DFT results

Within r2SCAN meta-GGA, the (10-14) facet of Zr2CO in R-3m, No. 166 (remark: on (10−14), N next to Zr, H to C and Zr) is found to have an activation barrier Ea for NH3(ads) dissociation calculated with the r2SCAN functional of 0.81 eV and an ETS(NH3 dissociation, r²SCAN) of -0.2 eV. BaSr3Ga2Nb2O12 in P42/mcm was studied in r2SCAN meta-GGA, where its calculated density equals 6.10 g/cc, its formation energy ΔEcp relative to the most competing phases equals 3 meV/atom and its atomization energy per atom equals 5.97 eV atom⁻¹. Within r2SCAN meta-GGA, Ru3Ta7O20 in Cmmm, No. 65 is found to have a shear modulus of 96 GPa and a modulus of elasticity of 255 GPa. V17S32 in P-1 was studied in r2SCAN meta-GGA, where its shear modulus equals 29 GPa and its modulus of elasticity equals 71 GPa.